First-principles data

a (0 1 0)-oriented CaMgAuIn surface (Cmc2_1, No. 36) (10.4-Å-thick slab) was studied in LDA (remark: doubtful: it includes the strain energy of another functional's geometry), where its γ_surf equals 0.97 J m⁻².
a (0 1 0)-oriented Sc2SiSe surface (Cmcm, No. 63) (10.4-Å-thick slab) was studied in PBEsol, where its γ_surf equals 0.37 J m⁻².
Within PET-OMat-S (machine-learned potential), the (11-20) surface of Ca3STe2 (P-3m1) (4.3 Å film) is found to have a γ_surf of 0.48 J m⁻².
a (11-20)-oriented AgAl6 surface (R-3m, No. 166) (5.7-Å-thick slab) was studied in EAM (force field), where its γ_surf equals 1.05 J m⁻².
Within MS-PBEl, the (11-20) surface of SrMgZn2Si2 (P-3m1) (4.2 Å film) (remark: doubtful: it includes the strain energy of another functional's geometry) is found to have a γ_surf of 0.73 J m⁻².
Within SevenNet-0 (machine-learned potential), a (1 1 1)-oriented YbIn3 surface (Pm-3m, No. 221) (7.9-Å-thick slab) is found to have a γ_surf of 0.48 J m⁻².
Within PBEsol, a (1 1 0)-oriented MgPtIn surface (F-43m, No. 216) (13.4-Å-thick slab) is found to have a γ_surf of 1.03 J m⁻².
a (11-20)-oriented In2Ga2AsSb3 surface (P3m1, No. 156) (8.8-Å-thick slab) was studied in PBEsol, where its γ_surf equals 0.34 J m⁻².
Within PET-MAD-S 1.6 (machine-learned potential), a (0 1 0)-oriented IrPtGe2 surface (P2_1/m, No. 11) (7.4-Å-thick slab) is found to have a γ_surf of 1.49 J m⁻².
Within PBEsol, the (1 0 0) surface plane of sodium chromate(VI) (I-42m, No. 121) (13.8-Å-thick slab) is found to have a γ_surf of 0.28 J m⁻².
a (0 0 1)-oriented Ba2AuO4 surface (I4/mmm, No. 139) (19.3-Å-thick slab) was studied in HSE06 (remark: doubtful: it includes the strain energy of another functional's geometry), where its γ_surf equals 0.51 J m⁻².
Within SevenNet-l3i5 (machine-learned potential), a (0001)-oriented Au7Ag2 surface (P-31m, No. 162) (14.2-Å-thick slab) is found to have a γ_surf of 0.56 J m⁻².
Within BLYP, a (1 1 0)-oriented In2GaAlS6 surface (C2/c, No. 15) (8.3-Å-thick slab) (remark: doubtful: it includes the strain energy of another functional's geometry) is found to have a γ_surf of 0.31 J m⁻².
a (11-20)-oriented K2PbSnAs2 surface (P3m1, No. 156) (4.2-Å-thick slab) was studied in TM (remark: doubtful: it includes the strain energy of another functional's geometry), where its γ_surf equals 0.40 J m⁻².
The (10-10) surface of Pb5CdS6 (P-3m1) (7.1 Å film) was studied in MS-PBEl (remark: doubtful: it includes the strain energy of another functional's geometry), where its γ_surf equals 0.28 J m⁻².
Within EAM (force field), a (0 0 1)-oriented MgZr3 surface (Pmmn, No. 59) (11.0-Å-thick slab) is found to have a γ_surf of 1.23 J m⁻².